Simulation summary

| formula | symmetry | theory | result | measured |
|---|---|---|---|---|
| Cu₈Mg₄Ge₄Te₁₅S(010) surface | No. 8 | DFT (r2SCAN) | surface energy γ 0.40 J/m^2 | - |
| ErPt₂Si₂(112) surface | No. 129 | DFT (r2SCAN) | vacuum work function 4.32 eV | - |
| Ti | Fm-3m | DFT (r2SCAN) | D_calc 4.55 g cm⁻³; E_hull (compound itself excluded from the hull) 92 meV per atom; cohesive energy Ec 4.60 eV per atom; N(EF) 1.43 per eV per atom | Ti (P63/mmc): cohesive energy = 4.86 eV per atom (0 K); Ti (hexagonal, P63/mmc): density = 4.54 g/cm³ |
| NiSbTe | No. 198 | DFT (r2SCAN) | D_calc 8.02 g cm⁻³; cohesive energy Ec 3.35 eV per atom; N(EF) 0.47 per eV per atom | - |